First-principles data

IrV5 [#65] by DFT-r2SCAN => average volume per atom 13.2 Å^3/atom
SiGe3S4Se4 [P1] by HSE06+D3(BJ) (remark: doubtful) => hole effective mass mh* harmonically averaged over directions 0.863 m₀